Calculated properties

A Lu atom occupying a Mo lattice site in tetragonal VMoO₅ (P4/n) (sublattice concentration 1/4) was studied in DFT-HSE06, where its near-E_F spin polarization equals 84.21 %, its total spin moment per cell equals 1 μB and its largest on-site spin moment equals 0.159 μB.
Within WC, an Ag atom occupying a Mn lattice site in tetragonal MnFePd₃Ni₃ (P4mm) (sublattice concentration 1/4) (remark: doubtful: it includes the strain energy of another functional's geometry) is found to have a substitutional energy of 0.9 eV.
A Sb atom occupying a S lattice site (site 1 of 2) in a sheet of ZrS₂Br₂ (with 25% antimony) was studied in DFT (LDA) (remark: doubtful), where its electron affinity (EA) equals 5.5 eV.
K2Mg2AsSb (P4mm) was studied in DFT-PBEsol, where its average electron effective mass equals 0.16 mₑ.
Within revTPSS, a freestanding sheet of monoclinic PoHgSe₂ (C2/m) (3-layer slab) is found to have an average electron effective mass of 0.32 mₑ.
Within DFT-r2SCAN, a neutral missing Zn atom (site 6 of 7) in monoclinic MgZn₇O₈ (Cm) (32-atom supercell) is found to have a total spin moment per cell of 1.997 μB and a largest on-site spin moment of 0.409 μB.
Within DFT-r2SCAN, a Na atom occupying a Sr lattice site (5-fold site) in orthorhombic Sr₂HgP₂ (Cmc2₁) (with 5% sodium) is found to have an a-axis lattice constant of 4.331 Å, a unit cell dimension b of 16.64 Å, a lattice constant c of 7.485 Å, an avg. dopant–NN distance (5 neighbors) of 3.133 Å and a volume change per atom of -0.180 %.
orthorhombic Ga₃Al₂B₃P₈ (P222) was studied in MACE-MPA-0 (machine-learned potential), where its bulk modulus B equals 85 GPa.